Calculated properties

formula	symmetry	case	theory	remark	result
SiC	P63/mmc	-	PBEsol	-	density of states within about 0.2 eV of the Fermi level 0.116 states/eV per atom
ordered Sn0.4Ge0.6	Cm	(001) biaxial strain, ε = +0.75%	PBEsol	-	density of states within about 0.2 eV of the Fermi level 0.056 states/eV per atom; energy relative to the unstrained cell 0.869 meV/atom; mean in-plane stress, positive in tension 0.756 GPa
ordered K0.25Na0.75In0.5Al0.5	P-4m2	under uniaxial strain of +0.5% in the [110] direction	PBEsol	-	density of states within about 0.2 eV of the Fermi level 0.199 states/eV per atom; energy relative to the unstrained cell 0.034 meV/atom; uniaxial stress, positive in tension 0.180 GPa
ordered PtSe0.5Te1.5	Pm	-	RPBE	-	density of states within about 0.2 eV of the Fermi level 0.347 states/eV per atom
Mn6RuPtN2	P4/mmm	(001) biaxial strain, ε = +1.5%	PBE	doubtful	density of states within about 0.2 eV of the Fermi level 0.707 states/eV per atom; spin polarisation near the Fermi level 10.22 %; largest spin moment on one atom 3.133 μB
CaHfNi4Si4	C2/m	-	PW91	-	density of states within about 0.2 eV of the Fermi level 0.608 states/eV per atom
SnPbSi2Ge4	Fmm2	(001) biaxial strain, ε = -1.5%	PBEsol	-	density of states within about 0.2 eV of the Fermi level 0.042 states/eV per atom; energy relative to the unstrained cell 3.934 meV/atom; mean in-plane stress, positive in tension -1.635 GPa
MoReS2Se2	P3m1	-	PBE+D3(BJ)	-	density of states within about 0.2 eV of the Fermi level 0.483 states/eV per atom
AlPt	R-3m	-	r2SCAN	-	density of states within about 0.2 eV of the Fermi level 0.254 states/eV per atom; mean Fermi velocity 10.26 10⁵ m/s
TaWGe2Si2	C2/m	-	PBE	doubtful: the k-mesh, or the interpolation on it, may be too coarse	density of states within about 0.2 eV of the Fermi level 0.257 states/eV per atom
SnWS2Se2	-	2D sheet	LDA	doubtful	density of states within about 0.2 eV of the Fermi level 0.313 states/eV per atom
Al2Cu	I4/mmm	-	r2SCAN	-	density of states within about 0.2 eV of the Fermi level 0.350 states/eV per atom